{"compound": "monoclinic V3Li3S5Se", "space_group": "Cm, monoclinic", "system": "(001)-plane biaxial strain: +1.5%", "method": "PBE", "theoretical band gap Eg [eV]": 0.00}